First-principles data

a-Al$_{2}$O$_{3}$ surface covered with fluorine at 7.2 atoms/nm², reaction Hf(NMe2)4 → Hf(NMe2)3* + NMe2* (Hf(NMe2)4 = tetrakis(dimethylamido)hafnium) at a full inhibitor layer of aniline (bound by aniline → aniline*; 0.9 per nm²), surface cell area 1.11 nm², p = 10 Pa; transition-state theory on HSE06-D3(BJ)//r2SCAN+rVV10 (remark: not checked against measurements; from a constrained structure, not a true saddle; in the adsorbed product the ligand only bridges to the surface; no saddle was found; one patch of a glass that a learned potential made; the product can fall back, so it assumes a further step that takes 1 s; the slab has a lower form; with estimated vibrations); log10 of the net rate per site in s⁻¹, ignoring competing reactions (150 °C) 3.8; log10 of the net rate per site in s⁻¹, ignoring competing reactions (250 °C) 0.3; log10 of the net rate per site in s⁻¹, ignoring competing reactions (350 °C) -2.6
monoclinic HfO$_{2}$(-111) hydroxylated to 2.3 OH/nm² at terminal sites and 2.3 OH/nm² at bridging sites, reaction O-[C3H9Si]* + MoO2Cl2 → O-MoO2Cl* + [C3H9Si]Cl at a full inhibitor layer of (dimethylamino)trimethylsilane (bound by SiMe3(NMe2) + H* → SiC3H9* + C2H7N; 3.1 per nm²), surface cell area 1.31 nm², p = 10 Pa; transition-state theory on optB88-vdW//r2SCAN+rVV10 (remark: not checked against measurements; an unconfirmed saddle; with estimated vibrations); log10 of the net rate per site in s⁻¹, ignoring competing reactions (250 °C) -7.3; log10 of the net rate per site in s⁻¹, ignoring competing reactions (400 °C) -6.1; log10 of the net rate per site in s⁻¹, ignoring competing reactions (550 °C) -5.2
amorphous SiO2 with 4.1 OH per nm², reaction O-[C3H9Si]* + TiI4 → O-TiI3* + [C3H9Si]I at a full inhibitor layer of (dimethylamino)trimethylsilane (bound by SiMe3(NMe2) + H* → SiC3H9* + C2H7N; 2.8 per nm²), less one molecule per cell,, 1.45 nm² cell, gas at 10 Pa; transition-state theory on r2SCAN+rVV10 (remark: not checked against measurements; one patch of a glass that a learned potential made; the slab has a lower form; with estimated vibrations); log10 of the net rate per site in s⁻¹, ignoring competing reactions (250 °C) -16.6; log10 of the net rate per site in s⁻¹, ignoring competing reactions (400 °C) -13.1; log10 of the net rate per site in s⁻¹, ignoring competing reactions (550 °C) -10.8
ruthenium (0001) with 100% of its fcc hollows filled by adsorbed H, reaction Hf(MeCp)2Me(OMe) → C14H19HfO* + H* (by C-H scission; Hf(MeCp)2Me(OMe) = methoxo(methyl)bis(methylcyclopentadienyl)hafnium), surface cell area 1.01 nm², p = 10 Pa; transition-state theory on optB88-vdW//r2SCAN+rVV10 (remark: r2SCAN+rVV10 missed its lab check on sticking probabilities; another reaction may be faster); log10 of the reverse rate constant in s⁻¹ (250 °C) 10.2; log10 of the reaction probability per collision (250 °C) -12.4
amorphous Si3N4 with 4.3 NH2 and 4.3 NH per nm², tricarbonyl(trimethylenemethane)ruthenium adsorbed on a full inhibitor layer of pinacolborane (bound by HBpin + H* → BC6H12O2* + H2; 1.7 per nm²), less one molecule per cell,, 1.16 nm² cell; optB88-vdW//r2SCAN+rVV10 (remark: not checked against measurements; one patch of a glass that a learned potential made; the slab has a lower form); molecular adsorption energy (negative if bound) -0.97 eV
bare cubic-phase TaN(100) with a distortion, reaction HfCl4 → HfCl3* + Cl* at a full inhibitor layer of butylphosphonic acid (bound by BuPO3H2 → PC4H10O3* + ½ H2; 5.2 per nm²), A = 1.54 nm² per cell; optB88-vdW//r2SCAN+rVV10 (remark: not checked against measurements; a structure isn't fully relaxed; from a constrained structure, not a true saddle; its electronic state is in doubt; the ideal slab's distortion is peculiar to this cell); transition-state energy (relative to the separated reactants) 6.06 eV; activation barrier (from the adsorbed state) 6.67 eV
clean copper (111) surface, tricarbonyl(trimethylenemethane)ruthenium adsorbed on a full inhibitor layer of 2,2,6,6-tetramethyl-3,5-heptanedione (enol) (bound by Hthd → C11H19O2* + ½ H2; 1.3 per nm²), A = 1.48 nm² per cell; transition-state theory on r2SCAN+rVV10 (remark: not checked against measurements; the inhibitors move aside, over an unknown barrier; with estimated vibrations); log10 of the prefactor of molecular desorption in s⁻¹ (250 °C) 18.1; log10 of the rate constant of molecular desorption in s⁻¹ (250 °C) 11.3; log10 of the rate constant of molecular desorption in s⁻¹ (350 °C) 12.4
bare WC(0001), ending in W, reaction HfCp(NMe2)3 → Hf(C5H5)(NMe2)2* + NMe2* (HfCp(NMe2)3 = (cyclopentadienyl)tris(dimethylamido)hafnium), 0.88 nm² cell; r2SCAN+rVV10 (remark: not checked against measurements); reaction energy (from the separated reactants to the adsorbed products) -2.89 eV
bare W(110), reaction [C4H9S]* + HfCp2Me2 → Me* + [C4H9S]Hf(C5H5)2Me (HfCp2Me2 = bis(cyclopentadienyl)dimethylhafnium) at a full inhibitor layer of butanethiol (bound by BuSH → C4H9S* + ½ H2; 6.1 per nm²), 1.48 nm² cell, gas at 10 Pa; transition-state theory on optB88-vdW//r2SCAN+rVV10 (remark: not checked against measurements; from a constrained structure, not a true saddle; the final products' energy is unknown; with estimated vibrations); log10 of the net rate per site in s⁻¹, ignoring competing reactions (150 °C) -101.7; log10 of the net rate per site in s⁻¹, ignoring competing reactions (250 °C) -83.1; log10 of the net rate per site in s⁻¹, ignoring competing reactions (350 °C) -70.3
bare TiN(100), diethylzinc adsorbed on a full inhibitor layer of aniline (bound by aniline → C6H6N* + ½ H2; 4.5 per nm²), less one molecule per cell,, 1.78 nm² cell, gas at 10 Pa; transition-state theory on optB88-vdW//r2SCAN+rVV10 (remark: not checked against measurements; its electronic state is in doubt; with estimated vibrations); log10 of the equilibrium fractional coverage by the intact molecule, ignoring reactions (250 °C) -4.5
bare Mo(110), reaction C8H17S* → C8H16 + SH* at a full inhibitor layer of 1-octanethiol (bound by OctSH → C8H17S* + ½ H2; 5.9 per nm²), 1.54 nm² cell; optB88-vdW//r2SCAN+rVV10 (remark: r2SCAN+rVV10 missed its lab check on layers' densities and losses; a higher saddle may lie on the way); activation barrier 1.95 eV
clean ruthenium (0001) versus OH-terminated amorphous HfO$_{2}$ (6.7 OH/nm²), initial uptake of tetraisopropoxohafnium with no inhibitor, 10 Pa precursor partial pressure; transition-state theory on optB88-vdW//r2SCAN+rVV10 (no better than guessing on published processes) (remark: r2SCAN+rVV10 missed its lab check on sticking probabilities; first steps on ideal surfaces, not a film's selectivity; one patch of a glass that a learned potential made; this approach missed its lab check on selectivity; uptake on HfO2 may be too high; uptake on Ru(0001) may be too high); log10 of the uptake rate on Ru(0001) over that on HfO2 (150 °C) 0.0; log10 of the uptake rate on Ru(0001) over that on HfO2 (250 °C) 0.0; log10 of the uptake rate on Ru(0001) over that on HfO2 (350 °C) 0.0
a-Si$_{2}$N$_{2}$O (NH$_{2}$: 1.7 nm⁻², OH: 3.4 nm⁻², NH: 3.4 nm⁻²), reaction O-H* + Hf(NMe2)4 → O-Hf(NMe2)3* + HNMe2 (Hf(NMe2)4 = tetrakis(dimethylamido)hafnium) at a full inhibitor layer of (dimethylamino)trimethylsilane (bound by SiMe3(NMe2) + H* → SiC3H9* + C2H7N; 2.5 per nm²), surface cell area 1.18 nm², p = 10 Pa; transition-state theory on r2SCAN+rVV10 (remark: not checked against measurements; from a constrained structure, not a true saddle; its edge-sharing tetrahedra may be unusually reactive; one patch of a glass that a learned potential made; the slab has a lower form; with estimated vibrations); log10 of the prefactor of the reaction from the adsorbed state in s⁻¹ (250 °C) 6.0; log10 of the rate constant of the reaction from the adsorbed state in s⁻¹ (250 °C) -33.0
(0001)-oriented 4H-SiC whose topmost Si atoms each carry one chemisorbed H, tetrakis(tert-butoxo)hafnium adsorbed, surface cell area 1.56 nm², p = 10 Pa; transition-state theory on rev-vdW-DF2//r2SCAN+rVV10 (remark: not checked against measurements; on the hexagonally stacked one of this polytype's two terraces); log10 of the equilibrium fractional coverage by the intact molecule, ignoring reactions (250 °C) -9.4
Si$_{0.5}$Ge$_{0.5}$(100) terminated with OH on the Si atom and H on the Ge atom of every dimer, on alternate sides of the row, reaction O-H* + Ru(EtCp)2 → O-Ru(EtCp)* + EtCpH (Ru(EtCp)2 = bis(ethylcyclopentadienyl)ruthenium), A = 1.22 nm² per cell; r2SCAN+rVV10 (remark: not checked against measurements; one random arrangement of the alloy); reaction energy (from the separated reactants to the adsorbed products) 0.30 eV; reaction energy (from the separated reactants to the separated products) 2.05 eV; reaction energy (from the separated reactants to the separated products, with the surface annealed) 1.43 eV; desorption energy of the gaseous product 1.76 eV
OH-terminated a-MoO$_{3}$ (4.1 OH/nm²) as a model for molybdenum native oxide, reaction C4H9S* + H2O → BuSH + OH* at a full inhibitor layer of butanethiol (bound by BuSH + OH* → C4H9S* + H2O; 4.1 per nm²), A = 1.46 nm² per cell; HSE06-D3(BJ)//r2SCAN+rVV10 (remark: r2SCAN+rVV10 missed its lab check on layers' densities and losses; from a constrained structure, not a true saddle; one patch of a glass that a learned potential made); activation barrier (from the adsorbed state) 2.11 eV; transition-state energy (relative to the separated reactants) 1.34 eV
clean platinum (111) surface, H2 adsorbed on a full inhibitor layer of pyridine (bound by pyridine → C5H4N* + ½ H2; 4.2 per nm²), A = 1.67 nm² per cell; r2SCAN+rVV10 (remark: this method missed its lab check on layers' densities and losses); molecular adsorption energy (negative if bound) -0.05 eV